Computed values

formula; space group; system; method; theoretical band-gap energy [eV]; experiment
trigonal Bi2SnSb2Te7; No. 156; ε_biax = +2.4% in the (0001) plane, all other strains zero; rev-vdW-DF2; 0.2; -
monoclinic SnBaP2O8; No. 12; uniaxial [010] strain of -4.5%; HSE06; 5.6; unstrained SnBaP2O8 (C2/m): optical gap = 3.65 eV (UV absorption edge, UV-Vis absorption)